Calculated properties

Na₃VS₂Se₂ in Cmm2, orthorhombic by r2SCAN+D3(BJ)-ATM => formation energy per atom -1.09 eV per atom